Formula, Symmetry, Theory, Result
TbYZr2Ru4Cu4, P3m1, DFT (PBEsol), calculated density 9.372 g cm⁻³; mean nearest-neighbour distance 2.680 Å; cell parameter a 5.149 Å; lattice constant c 8.402 Å; avg. distance from Y to its 16 NNs 3.076 Å; avg. distance from Tb to its 16 NNs 3.075 Å
RbCd3HgAs3, Pmm2, DFT (PBE), calculated density 6.241 g cm⁻³; mean nearest-neighbour distance 2.894 Å; cell parameter a 4.590 Å; b 4.601 Å; lattice constant c 10.69 Å; avg. distance from Hg to its 5 NNs 2.934 Å
ordered In0.4Ga0.6P0.4As0.6, Cm, DFT (PBEsol), calculated density 5.097 g cm⁻³; mean nearest-neighbour distance 2.430 Å; cell parameter a 21.04 Å; b 4.055 Å; lattice constant c 5.755 Å; β (conventional cell) 105.7 deg
Mg3LiAu2, P-3m1, DFT (PBEsol), calculated density 7.583 g cm⁻³; mean nearest-neighbour distance 2.776 Å; cell parameter a 4.598 Å; lattice constant c 5.667 Å; avg. distance from Au to its 8 NNs 2.814 Å; avg. distance from Li to its 8 NNs 2.846 Å
ordered PbHf0.25Zr0.25Ti0.5O3, I4mm, DFT (PBEsol), calculated density 8.652 g cm⁻³; mean nearest-neighbour distance 2.066 Å; cell parameter a 5.653 Å; lattice constant c 16.65 Å; avg. distance from Zr to its 5 NNs 2.037 Å; avg. distance from Hf to its 5 NNs 2.019 Å
AuCu2AsSe3S, Cm, DFT (PBE), calculated density 6.122 g cm⁻³; mean nearest-neighbour distance 2.370 Å; cell parameter a 8.137 Å; b 7.988 Å; lattice constant c 5.576 Å; β (conventional cell) 90.38 deg
ReWS2Se2, Pm, PBE+D3(BJ), calculated density 9.006 g cm⁻³; mean nearest-neighbour distance 2.430 Å; avg. distance from W to its 6 NNs 2.484 Å; avg. distance from Re to its 6 NNs 2.459 Å
ordered CsCaBr0.5Cl2.5, I4/mmm, DFT (PBE), calculated density 2.981 g cm⁻³; mean nearest-neighbour distance 2.974 Å; cell parameter a 7.722 Å; lattice constant c 11.27 Å; avg. distance from Br to its 2 NNs 2.892 Å; avg. distance from Cl to its 2 NNs 2.733 Å
YSc3B8, P6/mmm, r2SCAN meta-GGA, calculated density 4.036 g cm⁻³; mean nearest-neighbour distance 2.058 Å; cell parameter a 6.373 Å; lattice constant c 3.629 Å; avg. distance from Y to its 12 NNs 2.615 Å; avg. distance from Sc to its 12 NNs 2.574 Å
CuAlW2O8, C2/c, DFT (PBEsol), calculated density 7.817 g cm⁻³; mean nearest-neighbour distance 1.872 Å; cell parameter a 9.071 Å; b 11.22 Å; lattice constant c 4.894 Å; β (conventional cell) 90.31 deg
FeCoNiPt, Imm2, DFT (PBEsol), calculated density 12.85 g cm⁻³; mean nearest-neighbour distance 2.510 Å; cell parameter a 3.565 Å; b 3.641 Å; lattice constant c 14.67 Å; avg. distance from Ni to its 12 NNs 2.595 Å
Zr3Pd4Si2, P-62m, DFT (PBEsol), calculated density 8.414 g cm⁻³; mean nearest-neighbour distance 2.561 Å; cell parameter a 6.756 Å; lattice constant c 3.772 Å; avg. distance from Pd to its 9 NNs 2.762 Å
ScInSiGeO7, P1, DFT (PBE), calculated density 4.456 g cm⁻³; mean nearest-neighbour distance 1.769 Å; cell parameter a 4.872 Å; b 5.505 Å; lattice constant c 5.509 Å; avg. distance from Si to its 4 NNs 1.650 Å
ZrVS8, P422, DFT (PBEsol), calculated density 3.662 g cm⁻³; mean nearest-neighbour distance 2.219 Å; cell parameter a 5.397 Å; lattice constant c 6.206 Å; avg. distance from S to its 3 NNs 2.405 Å
Zr3GeSi2N8, Pm, DFT (PBE), calculated density 4.348 g cm⁻³; mean nearest-neighbour distance 1.855 Å; cell parameter a 8.028 Å; b 3.218 Å; lattice constant c 8.435 Å; β (conventional cell) 115.6 deg
ordered Mg0.25Cd0.25Zn0.25Hg0.25Te, Aem2, r2SCAN meta-GGA, calculated density 5.721 g cm⁻³; mean nearest-neighbour distance 2.719 Å; cell parameter a 9.087 Å; b 9.097 Å; lattice constant c 12.82 Å; avg. distance from Hg to its 4 NNs 2.858 Å
HgIrO3, Cmcm, DFT (PBE), calculated density 10.86 g cm⁻³; mean nearest-neighbour distance 2.103 Å; cell parameter a 3.075 Å; b 11.91 Å; lattice constant c 7.362 Å; avg. distance from Hg to its 8 NNs 2.769 Å
Ni4Al2BiSb, Pm, DFT-LDA, calculated density 8.909 g cm⁻³; mean nearest-neighbour distance 2.450 Å; avg. distance from Bi to its 15 NNs 3.004 Å; avg. distance from Sb to its 15 NNs 2.982 Å
ordered SrCd0.5Hg0.5, Fm-3m, DFT (PBE), calculated density 6.135 g cm⁻³; mean nearest-neighbour distance 3.501 Å; cell parameter a 8.086 Å; avg. distance from Cd to its 8 NNs 3.501 Å; avg. distance from Hg to its 8 NNs 3.501 Å
ordered Zn0.5Cd0.5Te, P-4m2, DFT (PBE), calculated density 5.536 g cm⁻³; mean nearest-neighbour distance 2.729 Å; avg. distance from Cd to its 4 NNs 2.837 Å; avg. distance from Zn to its 4 NNs 2.692 Å
ZrScAg5Hg, Amm2, r2SCAN meta-GGA, calculated density 9.602 g cm⁻³; mean nearest-neighbour distance 2.929 Å; cell parameter a 4.755 Å; b 6.009 Å; lattice constant c 10.61 Å; avg. distance from Hg to its 12 NNs 3.000 Å
ordered Ti3Mo0.5W0.5CN, C2, DFT (PBE), calculated density 6.648 g cm⁻³; mean nearest-neighbour distance 2.051 Å; cell parameter a 5.952 Å; b 8.724 Å; lattice constant c 5.958 Å; β (conventional cell) 91.73 deg
ordered Rb0.25Na0.75MgF3, Im-3m, DFT (PBE), calculated density 3.134 g cm⁻³; mean nearest-neighbour distance 2.156 Å; cell parameter a 7.980 Å; avg. distance from Rb to its 12 NNs 2.869 Å; avg. distance from Na to its 12 NNs 2.806 Å
ordered Hf1.5Zr0.5VRe3, P3m1, DFT (PBE), calculated density 14.92 g cm⁻³; mean nearest-neighbour distance 2.754 Å; cell parameter a 5.294 Å; lattice constant c 8.462 Å; avg. distance from Hf to its 16 NNs 3.114 Å; avg. distance from Zr to its 16 NNs 3.117 Å